First-principles data

RbCo2Sb2 (space group I4/mmm) was studied in r²SCAN, where its B0 equals 29 GPa.